Calculated properties

compound, space group, theory, remark, ΔH_mix relative to Rb3CrF6 (Fm-3m) and Cs3CrF6 (Fm-3m) [meV per atom]
CsRb2CrF6, Fm-3m, HSE06, doubtful: the cell and its end members may not have kept one structure, 41.28